formula, case, functional, remark, result
(0001) face of graphite, "one impact of a neutral 56 eV Ar atom, normal impact on a slab at 0 K, aimed 0.1 Å off center in the widest gap between top atoms, with top C atoms 1.32 and 1.36 Å off the incident axis, signed depth from the topmost host atom, negative outward", r²SCAN molecular dynamics, "the total energy wasn't well conserved; one trajectory, not a mean", kinetic energy carried by the projectile 0.8 fs into the trajectory 56.01 eV; kinetic energy carried by the projectile 4.7 fs into the trajectory 55.53 eV; kinetic energy carried by the projectile 8.7 fs into the trajectory 52.06 eV; kinetic energy carried by the projectile 13 fs into the trajectory 38.51 eV; kinetic energy carried by the projectile 15 fs into the trajectory 29.67 eV; kinetic energy carried by the projectile 20 fs into the trajectory 12.55 eV
slab of Si0.5Ge0.5(100)-(2×1) with one Cl at each end of every surface dimer, "one impact of a neutral 25 eV Ar atom, incident along the normal, on a line that passes 1.58 Å from Cl 1.9 Å above the top and 1.82 Å from Si 2.5 Å below the top, slab at 0 K, at the moment of the greatest force on the projectile", r²SCAN molecular dynamics, "the total energy wasn't well conserved; one trajectory, not a mean", Ek(projectile) 17.83 eV
uncovered W(100) substrate, "one impact of a neutral 15 eV He atom, θ = 0° from the surface normal, impact parameter b = 0.77 Å (W, top layer) and 1.23 Å (W, depth 1.5 Å), T_slab = 0 K, depth = 0 at the topmost host atom, negative above", r²SCAN molecular dynamics, "one trajectory, not a mean", kinetic energy carried by the projectile 0.5 fs into the trajectory 14.94 eV; kinetic energy carried by the projectile 2.9 fs into the trajectory 14.85 eV; kinetic energy carried by the projectile 5.3 fs into the trajectory 14.65 eV; kinetic energy carried by the projectile 7.8 fs into the trajectory 13.75 eV; kinetic energy carried by the projectile 11.1 fs into the trajectory 5.18 eV; kinetic energy carried by the projectile 14.1 fs into the trajectory 11.22 eV
uncovered Pt(111) substrate, "one impact of a neutral 6.8 eV Xe atom, polar angle of incidence 30°, impact parameters of 1.11 Å and 1.77 Å with respect to two first-layer Pt atoms, surface temperature 0 K, depth counted downward from the top host atom", r²SCAN molecular dynamics, "one trajectory, not a mean", kinetic energy carried by the projectile 1.3 fs into the trajectory 6.85 eV; kinetic energy carried by the projectile 24 fs into the trajectory 6.90 eV; kinetic energy carried by the projectile 44.4 fs into the trajectory 6.89 eV; kinetic energy carried by the projectile 65 fs into the trajectory 6.62 eV; kinetic energy carried by the projectile 86.3 fs into the trajectory 5.61 eV; kinetic energy carried by the projectile 117.8 fs into the trajectory 1.40 eV
uncovered Cu(111) substrate, "one impact of a neutral 25 eV O atom, incidence: normal, aim offset: 0.1 Å from the highest Cu, impact parameters: 0.10 Å (Cu, top) and 1.36 Å (Cu, 2.1 Å below top), slab: 0 K, depth origin: highest host atom (negative = above)", r²SCAN molecular dynamics, "one trajectory, not a mean", kinetic energy carried by the projectile 24.8 fs into the trajectory 9.46 eV
(2×1)-reconstructed silicon (100) surface with one chlorine atom bonded to each dimer atom, "one impact of a neutral 50 eV Ar atom, incident at 75° from the normal, on a line that passes 1.52 Å from Cl 1.9 Å above the top and 0.90 Å from Cl 1.9 Å above the top, slab at 0 K, depths below the host's highest atom, negative above it", r²SCAN molecular dynamics, "one trajectory, not a mean", kinetic energy carried by the projectile 25.9 fs into the trajectory 49.83 eV; kinetic energy carried by the projectile 30.1 fs into the trajectory 49.81 eV; kinetic energy carried by the projectile 51.1 fs into the trajectory 48.46 eV; kinetic energy carried by the projectile 58 fs into the trajectory 43.18 eV; kinetic energy carried by the projectile 68.8 fs into the trajectory 44.86 eV; kinetic energy carried by the projectile 96.5 fs into the trajectory 41.30 eV
bare Mo(110), "one impact of a neutral 5 eV Cl atom, incident along the normal, aimed at a point 0.1 Å from the highest Mo atom, on a line that passes 0.10 Å from Mo at the top and 1.47 Å from Mo 2.1 Å below the top, slab at 0 K, depths below the host's highest atom, negative above it", r²SCAN molecular dynamics, "one trajectory, not a mean", kinetic energy carried by the projectile 1.3 fs into the trajectory 7.00 eV; kinetic energy carried by the projectile 11.2 fs into the trajectory 8.05 eV; kinetic energy carried by the projectile 20.5 fs into the trajectory 8.54 eV; kinetic energy carried by the projectile 31.4 fs into the trajectory 0.72 eV; kinetic energy carried by the projectile 37.1 fs into the trajectory 1.12 eV; kinetic energy carried by the projectile 53.1 fs into the trajectory 2.98 eV
single-layer MoS2 nanosheet, "one impact of a neutral 5 eV Cl atom, projectile launched perpendicular to the surface, aimed to miss one top-layer sulfur atom by 1.44 Å and another by 1.89 Å, 0 K target, depths taken from the highest host atom, negative above it", r²SCAN molecular dynamics, "one trajectory, not a mean", kinetic energy carried by the projectile 1.3 fs into the trajectory 5.28 eV; kinetic energy carried by the projectile 13 fs into the trajectory 5.43 eV; kinetic energy carried by the projectile 24.5 fs into the trajectory 5.40 eV; kinetic energy carried by the projectile 36.6 fs into the trajectory 4.15 eV; kinetic energy carried by the projectile 51 fs into the trajectory 0.48 eV; kinetic energy carried by the projectile 65.5 fs into the trajectory 0.46 eV
clean (-111) surface of monoclinic HfO2, "one impact of a neutral 50 eV Ne atom, incident along the normal, aimed at a point 0.1 Å from the highest Hf atom, on a line that passes 1.69 Å from O at the top and 0.10 Å from Hf 0.9 Å below the top, slab at 0 K, depths below the host's highest atom, negative above it", r²SCAN molecular dynamics, "the pseudopotentials make the closest collision's repulsion too high; one trajectory, not a mean", kinetic energy carried by the projectile 19 fs into the trajectory 30.03 eV; kinetic energy carried by the projectile 22.8 fs into the trajectory 32.20 eV; kinetic energy carried by the projectile 26.5 fs into the trajectory 32.33 eV; kinetic energy carried by the projectile 30.2 fs into the trajectory 32.32 eV
a-Si3N4 with F and NH (rearranged structure), "one impact of a neutral 25 eV Ar atom, incident along the normal, aimed at a point 0.1 Å from the middle of the widest gap between the top atoms, on a line that passes 0.24 Å from H 1.7 Å below the top and 0.37 Å from N 2.5 Å below the top, slab at 0 K, depths below the host's highest atom, negative above it", r²SCAN molecular dynamics, "the total energy wasn't well conserved; one trajectory, not a mean; a learned potential made the glass", kinetic energy carried by the projectile 41.4 fs into the trajectory 3.54 eV; kinetic energy carried by the projectile 57.8 fs into the trajectory 2.58 eV; kinetic energy carried by the projectile 97.6 fs into the trajectory 1.87 eV; kinetic energy carried by the projectile 144.1 fs into the trajectory 1.53 eV; kinetic energy carried by the projectile 184.5 fs into the trajectory 2.09 eV; kinetic energy carried by the projectile 224 fs into the trajectory 2.13 eV